Simulation summary

We ran r2SCAN+rVV10 on TaKSe2 in P63/mmc and found that its atomic volume is 22.3 Å3/atom. When SnHf2BaS6 in P21/m is calculated with r2SCAN+rVV10, the G-modulus is 30 GPa and the elastic modulus (E) is 71 GPa.